Simulation summary

formula & space group & case & functional & E_f [eV atom⁻¹] & lab value \\
\hline
Eu2Ag6Zn3In8 & R-3m, no. 166 & - & r²SCAN & -0.22 & - \\
GeV2O6 & P-1, no. 2 & - & r2SCAN+U & -2.22 & - \\
TaS3 & C2/m, no. 12 & - & r2SCAN+rVV10 & -0.96 & - \\
CsNiO2 & Cmce, no. 64 & - & r2SCAN+U & -1.18 & - \\
Bi2MoTe2 & Pmm2, no. 25 & - & r2SCAN+rVV10 & -0.12 & - \\
PX-phase PbTiO3 & - & - & HSE & -2.38 & PbTiO3 (distorted CaTiO3 type, P4mm): formation enthalpy -286.5 kcal/mol, or -2.485 eV/atom (298 K) \\
LaAl3Si4 & P-4m2, no. 115 & - & r²SCAN & -0.01 & - \\
Ag2Te3 & Fdd2, no. 43 & - & r2SCAN+rVV10 & 0.06 & - \\
NaNbO3 & Pc, no. 7 & - & r²SCAN & -2.74 & NaNbO3 (Pbcm): formation enthalpy -1315.9 kJ/mol, or -2.7277 eV/atom (298 K) \\
Cu4CdZnSn2S8 & P-42m & - & r²SCAN & -0.55 & - \\
CdSbP & P4_122, no. 91 & - & r²SCAN & -0.11 & - \\
Sr2LaV2O7 & I4/mmm, no. 139 & - & r²SCAN & -3.15 & - \\
PbCu2O3 & Pmmn & - & r2SCAN+U+rVV10 & -0.87 & - \\
Be2AlPN4 & P-4m2 & - & HSE & -0.91 & - \\
Hg2PoS & I-42d, no. 122 & - & r2SCAN+rVV10 & -0.09 & - \\
Ho2TcH6 & Fm-3m & - & r²SCAN & -0.61 & - \\
CuBe2BS4 & Pmc2_1, no. 26 & - & r²SCAN & -0.83 & - \\
LiInAlGeSb & R3m & - & r2SCAN+rVV10 & -0.27 & - \\
GeSe & Pmc2_1, no. 26 & spin-unpolarized & optB86b-vdW & -0.25 & GeSe (Pnma): formation enthalpy -50.3 kJ/mol, or -0.261 eV/atom (298.15 K, fluorine combustion calorimetry) \\
Bi2SnS4 & Pnma & - & r²SCAN & -0.42 & - \\
Co5Pt & R-3m, no. 166 & - & r²SCAN & -0.04 & - \\
MnSiO3 clinopyroxene & - & - & r2SCAN+U & -2.71 & MnSiO3 (rhodonite, P-1): formation enthalpy -1320.9 kJ/mol (298.15 K) \\
BaRh2Ge2 & I4/mmm, no. 139 & - & GGA-PBEsol & -0.77 & - \\
GaAs & Pnnm, no. 58 & - & r2SCAN+rVV10 & -0.35 & GaAs (F-43m): formation enthalpy -71 kJ/mol (298 K) \\